r2SCAN predicts that Ba9Te2Se (space group C2/m) has an electronic DOS in a window of about ±0.4 eV centered on the Fermi energy of 1.225 states/eV per atom, a GH of 4.55 GPa, a Hill Young's modulus EH of 12.21 GPa, a highest phonon frequency at q = 0 for the cell used in the calculation of 110.3 1/cm, a mixing energy relative to Ba3Se and Ba3Te in the R-3m structure of 3.887 meV atom⁻¹ and a VRH Poisson's ratio of 0.342.

PBEsol+SOC gives Pt2Mn3 (space group P4/mmm) (uniaxial strain ε = -2% along [100]) (remark: not the ground state; doubtful) a net magnetic moment μ of 1.71 μB per atom.

WC gives CuAgIn2S4 (space group I-4) (remark: doubtful: the gap is so narrow that the bands may be crossed or inverted) a theoretical energy band gap of 0.03 eV.

HSE06 predicts that ZrCaK2S4 (space group P2/m) has a theoretical energy band gap of 2.08 eV.